Simulation summary

Compound	Space group	Case	Method	Remark	CBM effective mass [m_e]	experiment
ordered W$_{0.25}$Mo$_{0.75}$O$_{3}$	Pm	-0.75% biaxial strain in the (001) plane	rev-vdW-DF2	-	0.80	-
Ba2ZrSnO6	P4/mmm	-	DFT-PBE	-	0.39	-
Hf1 O6 Pb2 Zr1	R3m	at 1.5 GPa	RPBE	-	0.36	-
ordered Sn$_{0.2}$Si$_{0.8}$C	R3m	+0.5% biaxial strain in the (0001) plane	PBE+D3	-	0.37	-
Ge2 Pb4 S1 Se4 Te1	Amm2	on the lattice of Pb4Sn2Se4TeS	RPBE	-	1.10	-
ordered Mg$_{0.5}$Zn$_{0.5}$O	R$\bar{3}$m	+2.25% biaxial strain in the (0001) plane, other dimensions held	DFT-PBEsol	-	0.24	-
Ba2AlTaO6	P4/mmm	-	TPSS	doubtful	0.43	-
Li1 Na1 O6 Ta2	Cmmm	-	DFT-PBEsol	-	0.42	-
PbHgSe2	-	sheet	WC	-	0.04	-
K1 Li1 O6 Ta2	R32	-	TPSS	-	0.48	-
lime (CaO)	-	-	GLLB-SC	-	0.64	CaO (phase not stated): electron mass = 0.68 m_e (700 to 800 K, polaron, Hall mobility)
Al3GaP4	P-43m	+1.6% biaxial strain in the (111) plane	DFT-PBE	doubtful	0.44	-
ordered Ge$_{0.5}$Si$_{0.5}$O$_{2}$	I4$_{1}$md	-	DFT-PBE	-	0.35	-
Bi1 Li1 O6 Ti2	R3	+3% biaxial strain in the (0001) plane	DFT-PBE	-	0.85	-
CSi9	I-4	-	GLLB-SC	doubtful	0.28	-
Al1 H3	R$\bar{3}$c	-0.8% biaxial strain in the (0001) plane	DFT-PBEsol	-	0.32	-